Calculated properties

## SiH₃CH₃* → SiH₂CH₃* + H* step on Si-terminated t-MoSi₂(112) at a C₆H₆ precoverage of 1.8 nm⁻², A = 1.65 nm²
r²SCAN+rVV10//rev-vdW-DF2 results
remark: not checked against measurements; an adsorbed state may be short-lived
reaction energy (each species adsorbed separately): -0.71 eV

## *CHCHCHCHCHCH + *O → *CHCHCHCHCCH + *OH on W(110)
rev-vdW-DF2 results
remark: not checked against measurements
reaction energy (each species adsorbed separately): 0.34 eV

## hydroxylated bixbyite In2O3(111), with 3.4 bridging OH per nm², reaction OH* + phenol → OPh* + H2O (surface group's replacement), 1.78 nm² cell
RPBE//r²SCAN+rVV10 results
remark: not checked against measurements; the product isn't quite the equation's
reaction energy (from the separated reactants to the separated products): 0.43 eV
reaction energy (from the separated reactants to the adsorbed products, before desorption): 0.12 eV
desorption energy of the gaseous product: 0.31 eV

## surface reaction AlH(CH₃)₂Cl* + TiCl₃* ⟶ Ti(CH₃)Cl₃* + AlH(CH₃)Cl* on the Al-terminated Al₃Ti(110) slab
optB88-vdW//rev-vdW-DF2 results
remark: this method puts whole depositions too far uphill
reaction energy (each species adsorbed separately): -0.45 eV

## amorphous Si3N4 with 4.3 NH2 and 4.3 NH per nm², etch step (*N)3Si(OH) + H2O(g) → (*N)2Si(OH)2 + *NH (H2O breaking the Si-N back bond), at the Si that starts bonded to O at 1.65, N at 1.73, N at 1.78 and N at 1.79 Å, whose 1.79 Å bond breaks, 1.16 nm² cell
HSE06-D3(BJ)//r²SCAN+rVV10 results
remark: not checked against measurements; its edge-sharing tetrahedra may be unusually reactive; one patch of a glass that a learned potential made; one site of one small amorphous model; the surface is metastable, as it has a lower form
reaction energy (from the separated reactants to the product): -1.61 eV

## RuO₂ (110) surface, no adsorbates, etch step *OH + *OH → *O + H2O(g) (H2O forming from OH and a neighbouring OH; once the site has reacted with 2 HBr), cell area 1.18 nm²
RPBE//r²SCAN+rVV10 results
remark: not checked against measurements; its electronic state is in doubt; other bonds change too; r2SCAN+rVV10's magnetism here may be an artefact; the initial surface may have a lower form
reaction energy (to the separated products, at the best site found): 1.05 eV

## amorphous-phase Al₃O₃N, reaction Al-O + HCl → Al-Cl + H-O of one molecule with one Al-O bond, one representative bond, length 1.76 Å, reacting Al center with 2 O and 2 N neighbors, departing O with 3 Al at 93° and 137° relative to the bond
r²SCAN on r²SCAN+rVV10 geometries results
remark: the same calculation in r2SCAN+rVV10 missed its lab check on reaction energies; a learned potential made the glass; other bonds change too; the search is unsure in glasses with a metal; the attacked bond doesn't fully break
reaction energy (from the free gas and the empty glass, negative if favourable): 2.33 eV

## GaN(0001), with OH on three in four of the top Ga atoms and H2O on the rest, etch step *Ga + *OH + HF(g) + HF(g) → *Ga-F + HF(g) + H2O(g) (HF turning OH into H2O, with a second HF as the proton's relay), 1.05 nm² cell
HSE06-D3(BJ)//r²SCAN+rVV10 results
remark: not checked against measurements; the polar slab has an unscreened field; the surface is metastable, as it has a lower form
reaction energy (from the separated reactants to the separated products): -0.25 eV
reaction energy (from the separated reactants to the separated products, at the best site found): -0.32 eV
reaction energy (from the separated reactants to the adsorbed products, before desorption): -1.08 eV
desorption energy of both gaseous products: 0.83 eV

## dissociation of adsorbed CH₃OH into CH₂OH* and H* on Ru(0001) bearing 2.9 trimethylenemethane per nm², 1.02 nm² cell, tmm: trimethylenemethane
r²SCAN+rVV10//rev-vdW-DF2 results
remark: not checked against measurements
reaction energy (each species adsorbed separately): -0.01 eV

## reaction of adsorbed Al(CH₃) with adsorbed H to give adsorbed Al and adsorbed CH₄ on the Al/Ru-terminated (110) surface of RuAl
r²SCAN+rVV10//rev-vdW-DF2 results
remark: this method puts whole depositions too far uphill; the slab's lower magnetic state isn't used
reaction energy (each species adsorbed separately): 0.70 eV

## reaction CH₃CH(CH₂)CH₃* → CH₃C(CH₂)CH₃* + H* on Al-terminated D023-ZrAl₃(110)
RPBE//rev-vdW-DF2 results
remark: not checked against measurements
reaction energy (each species adsorbed separately): 0.35 eV

## HCOOH* decomposition to HCOO* and H* on the (211) face of iridium carrying 1.6 acetylacetonate groups per square nanometer, 1.82 nm² cell, acac: acetylacetonate
rev-vdW-DF2 results
remark: not checked against measurements; the layer rearranges into a lower form than its reference; the layer has a lower arrangement that the search missed; the search may have missed a lower arrangement of the layer
reaction energy (each species adsorbed separately): -1.26 eV